crystal, symmetry, case, theory, remark, result
cubic SrY2O4, Fd-3m, self-trapped hole polaron, r2SCAN meta-GGA, -, energy gain of the trapped state over the delocalized state 0.41 eV; energy level above the valence band maximum 1.39 eV; strain energy of the distorted lattice 0.98 eV
orthorhombic NaBaP3O9, P212121, self-trapped hole polaron, r2SCAN meta-GGA, -, energy gain of the trapped state over the delocalized state 1.28 eV; energy level above the valence band maximum 2.80 eV; strain energy of the distorted lattice 1.52 eV
CaFe2O4-type SrSc2O4, -, excess electron self-trapped as a small polaron, r2SCAN meta-GGA, -, energy gain of the trapped state over the delocalized state 0.01 eV; depth of the level below the bottom of the conduction band 0.59 eV; strain energy of the distorted lattice 0.58 eV
rhombohedral LuBi3O6, R-3, self-trapped hole polaron, r2SCAN meta-GGA, -, energy gain of the trapped state over the delocalized state 0.44 eV; energy level above the valence band maximum 1.21 eV; strain energy of the distorted lattice 0.77 eV
tetragonal Sr2ZnN2, I4/mmm, excess electron self-trapped as a small polaron, r2SCAN meta-GGA, no self-trapped carrier was found, energy gain of the trapped state over the delocalized state 0.00 eV
orthorhombic BaAu2P4, Fddd, excess electron self-trapped as a small polaron, r2SCAN meta-GGA, no self-trapped carrier was found, energy gain of the trapped state over the delocalized state 0.00 eV
Er2HfS5, Pnma, self-trapped hole, r2SCAN meta-GGA, no self-trapped carrier was found, energy gain of the trapped state over the delocalized state 0.00 eV
Li4SeO5, C2/c, self-trapped hole, r2SCAN meta-GGA, -, energy gain of the trapped state over the delocalized state 0.94 eV; energy level above the valence band maximum 2.66 eV; strain energy of the distorted lattice 1.72 eV